Computed values

- wurtzite-type Al0.67Sc0.33N(0001) capacitor with Ti-terminated TiN(111) electrodes at zero bias, 8 cation planes thick, ordered alloy with zigzag chains of the rarer cation, rock-salt TiN strained to fit the film, single domain, with Ga in place of all the outermost cations at its top interface, polarized toward the top interface: r2SCAN+rVV10 (remark: not checked against measurements; the electrode is strained by up to 5.6%; an interface reacted) out-of-plane zero-field polarization of the structure in the film's middle (counted from the layered hexagonal structure) 105.7 μC/cm², electric displacement field in the film's middle 106.0 μC/cm², out-of-plane strain in the film's middle (relative to the bulk at the same in-plane lattice) 0.3 %
- a shorted capacitor of wurtzite ZnO (0001) between N-ended VN(111) electrodes, 8 cation planes thick, rock-salt VN strained to fit the film, abrupt single-domain model: r2SCAN+rVV10 (remark: not checked against measurements; an electrode reconstructed; a band edge is near the Fermi level in r2SCAN+rVV10, so carriers may spill into the film) out-of-plane zero-field polarization of the structure in the film's middle (counted from the layered hexagonal structure) 82.7 μC/cm², electric displacement field in the film's middle 80.9 μC/cm²
- zero-bias junction of FE Hf0.5Zr0.5O2(001) (Pca2_1) with Ti-terminated TiN(111) on both sides, cation-ordered alloy, 8 cation planes thick, rocksalt TiN coherently strained to the film, sharp interfaces, no domain walls, P with respect to cubic fluorite, hydrogen excess of 1/2 per outermost cation at the upper interface, P away from that interface: r2SCAN+rVV10 (remark: not checked against measurements; the film became distorted at an interface) out-of-plane zero-field polarization of the structure in the film's middle (counted from cubic fluorite) 48.8 μC/cm², electric displacement field in the film's middle 47.2 μC/cm², out-of-plane strain in the film's middle (relative to the bulk at the same in-plane lattice) 0.2 %, mean out-of-plane polar cation-anion offset in the bulk 0.29 Å
- wurtzite-type Zn0.67Mg0.33O(0001) capacitor with Ta-terminated TaC(111) electrodes at zero bias, single-domain film 8 cation planes thick, less abundant cation ordered in zigzag chains, TaC in the rock-salt structure strained to match the film: r2SCAN+rVV10 (remark: not checked against measurements; an interface reacted; a band edge is near the Fermi level in r2SCAN+rVV10, so carriers may spill into the film) out-of-plane zero-field polarization of the structure in the film's middle (counted from the layered hexagonal structure) 81.8 μC/cm², electric displacement field in the film's middle 81.2 μC/cm²
- zero-bias junction of FE Hf0.5Zr0.5O2(001) (Pca2_1) with O-terminated IrO2(100) on both sides, 8 cation planes thick, ordered alloy, rutile IrO2 strained to fit the film, abrupt single-domain model, polarization counted from cubic fluorite, with 1/2 O added for each outermost cation at its top interface, polarized toward the top interface, reached by spontaneous reversal from the opposite polarity: r2SCAN+rVV10 (remark: not checked against measurements) out-of-plane zero-field polarization of the structure in the film's middle (counted from cubic fluorite) 43.1 μC/cm², electric displacement field in the film's middle 40.5 μC/cm², out-of-plane strain in the film's middle (relative to the bulk at the same in-plane lattice) 0.2 %, mean out-of-plane polar cation-anion offset in the bulk 0.29 Å
- a shorted capacitor of polar (Pca21) Hf0.5Zr0.5O2 (001) between Ta-ended TaN(111) electrodes, 8 cation planes thick, ordered alloy, rock-salt TaN strained to fit the film, abrupt single-domain model, polarization counted from cubic fluorite, with 1/2 O removed and 1/2 N added for each outermost cation at its top interface, polarized away from the top interface: r2SCAN+rVV10 (remark: not checked against measurements; an electrode reconstructed) out-of-plane zero-field polarization of the structure in the film's middle (counted from cubic fluorite) 59.1 μC/cm², electric displacement field in the film's middle 60.4 μC/cm², out-of-plane strain in the film's middle (relative to the bulk at the same in-plane lattice) -0.3 %
- shorted Hf0.5Zr0.5O2 FeCAP (Pca21 phase, (001) orientation) with ZrN(110) on both sides, NaCl-type ZrN strained onto a cation-ordered film of 8 cation planes, sharp-interface monodomain model, polarization relative to the cubic CaF₂-type structure: r2SCAN+rVV10 (remark: not checked against measurements; the electrode is strained by up to 6.4%; an electrode reconstructed) out-of-plane zero-field polarization of the structure in the film's middle (counted from cubic fluorite) 51.7 μC/cm², electric displacement field in the film's middle 51.0 μC/cm², out-of-plane strain in the film's middle (relative to the bulk at the same in-plane lattice) 0.2 %
- a shorted capacitor of polar (Pca21) HfO2 (001) between W(110) electrodes, 8 cation planes thick, bcc W strained to fit the film, abrupt single-domain model, polarization counted from cubic fluorite, with 1 O added for each outermost cation at its top interface, polarized toward the top interface: r2SCAN+rVV10 (remark: not checked against measurements) out-of-plane zero-field polarization of the structure in the film's middle (counted from cubic fluorite) 54.3 μC/cm², electric displacement field in the film's middle 54.4 μC/cm², out-of-plane strain in the film's middle (relative to the bulk at the same in-plane lattice) 0.0 %, mean out-of-plane polar cation-anion offset in the bulk 0.29 Å
- a shorted capacitor of polar (Pca21) Hf0.5Zr0.5O2 (001) on Ti-ended TiN(111) and under Mo(110), 8 cation planes thick, ordered alloy, rock-salt TiN and bcc Mo strained to fit the film, abrupt single-domain model, polarization counted from cubic fluorite, polarized toward the top interface: r2SCAN+rVV10 (remark: not checked against measurements) out-of-plane zero-field polarization of the structure in the film's middle (counted from cubic fluorite) 60.1 μC/cm², electric displacement field in the film's middle 61.6 μC/cm², out-of-plane strain in the film's middle (relative to the bulk at the same in-plane lattice) -0.3 %, mean out-of-plane polar cation-anion offset in the bulk 0.29 Å
- a shorted capacitor of polar (Pca21) ZrO2 (001) between Mo(110) electrodes, 8 cation planes thick, bcc Mo strained to fit the film, abrupt single-domain model, polarization counted from cubic fluorite, with 1/2 F added for each outermost cation at its top interface, polarized toward the top interface: r2SCAN+rVV10 (remark: not checked against measurements) out-of-plane zero-field polarization of the structure in the film's middle (counted from cubic fluorite) 54.8 μC/cm², electric displacement field in the film's middle 55.1 μC/cm², out-of-plane strain in the film's middle (relative to the bulk at the same in-plane lattice) -0.1 %, mean out-of-plane polar cation-anion offset in the bulk 0.29 Å
- MFM capacitor of tetragonal (P4mm) PbTiO3 (001) with its Co-terminated CoAl(001) top and bottom electrodes shorted, 16-cation-plane film, TiO2-terminated at the bottom and PbO-terminated at the top, CoAl (CsCl type) strained to the film in-plane lattice, sharp interfaces, single domain, polarization up, toward the top electrode: r2SCAN+rVV10 (remark: not checked against measurements; carriers spilled into the film in r2SCAN+rVV10, so barriers and fields reflect a pinned band edge, not the interface) out-of-plane zero-field polarization of the structure in the film's middle 73.8 μC/cm², electric displacement field in the film's middle 71.7 μC/cm²
- shorted capacitor of monoclinic (P21/c) HfO2 (001) between RuAl(110) electrodes, 8 cation planes thick, clamped to the polar phase's lattice, twofold axis a along the polar phase's long axis, CsCl-type RuAl strained to fit the film, abrupt single-domain model: r2SCAN+rVV10 (remark: not checked against measurements) out-of-plane zero-field polarization of the structure in the film's middle (counted from cubic fluorite) 0.5 μC/cm², electric displacement field in the film's middle 0.6 μC/cm², out-of-plane strain in the film's middle (relative to the bulk at the same in-plane lattice) 0.2 %